Computed values

| compound | space group | method | formation enthalpy [eV/atom] |
|---|---|---|---|
| RaAg₂SiSe₄ | #23 | r2SCAN+rVV10 | -0.90 |